crystal; symmetry; case; functional; remark; result
RhF₃ (rhodium fluoride); R3̄c; chlorine atom occupying a fluorine lattice site; DD-RSH-CAM; -; "(+/0) defect level above the top of the valence band 0.79 eV; (+/0) defect level below the bottom of the conduction band 4.23 eV"
wurtzite BeO; -; carbon atom occupying an oxygen lattice site; HSE; -; free-to-bound emission linewidth at room temperature (hole capture in charge state -2) 0.92 eV
Bi₁₀Mo₃O₂₄ (bismuth molybdenum oxide); C2; nitrogen atom occupying an oxygen lattice site, growth environment most conducive to this defect, lattice site 4c (0.18, 0.14, 0.84); r2SCAN with HSE06 band edges; further charges may be stable; formation energy (E_F = E_g/2) 2.38 eV
CuAlTe₀.₅Se₁.₅; I4̄2d; statistically disordered mixed crystal; r2SCAN+rVV10; -; volume per atom 22.7 Å3/atom
4H-SiC; P63mc; interstitial N next to interstitial N; r²SCAN; the host may rearrange around N_i–N_i(+2); (2+/0) defect level above the top of the valence band 1.25 eV
(130) Ca4 Ge1 Se5 surface; I4; outermost layer Ca4 Ge1 Se5, subsurface Ca4 Ge1 Se5; r2SCAN+rVV10; -; "outward displacement of the outermost Se atoms relative to the slab centre 0.02 Å; outward displacement of the outermost Ca atoms relative to the slab centre -0.08 Å; outward displacement of the outermost Ge atoms relative to the slab centre -0.20 Å"
MgIn₂O₄ (magnesium indium oxide); P4₁22; (210) surface plane, outermost layer half a layer of Mg₂O₄, subsurface MgIn₃O₄; r²SCAN; -; outward displacement of the outermost Mg atoms relative to the slab centre -0.20 Å
F2 O1 Ru1; Pca2₁; -; r2SCAN+rVV10; -; "E_exf per unit area 18.3 meV/Å²; E_exfoliation 28 meV atom⁻¹; E_exf (lower-energy stacking) 18.8 meV/Å²; monolayer ionization potential 8.51 eV"
BaAl₂Ge₂O₈ feldspar; -; silicon atom occupying an aluminum lattice site, 8f (0.08, 0.13, 0.53), growth conditions giving the lowest defect formation energy; r2SCAN with HSE06 band edges; -; formation energy (E_F = E_g/2) -0.32 eV
Li2TeBr6; P-31m; -; HSE; -; calculated band gap of the monolayer 3.32 eV
Ge1 O4 Pd1; C2/m; hydrogen in an interstitial position; DD-RSH-CAM; further charges may be stable; "(+/0) defect level above the top of the valence band 2.49 eV; (+/0) defect level below the bottom of the conduction band 1.59 eV"
3C-GaP; -; phosphorus-site vacancy; HSE; v_P can rearrange into a lower defect; "metastable (3+/2+) defect level above the top of the valence band 0.25 eV; metastable (3+/2+) defect level below the bottom of the conduction band 1.98 eV; metastable (2+/+) defect level above the top of the valence band 0.09 eV; metastable (2+/+) defect level below the bottom of the conduction band 2.15 eV; metastable (+/0) defect level above the top of the valence band 1.31 eV; metastable (+/0) defect level below the bottom of the conduction band 0.93 eV"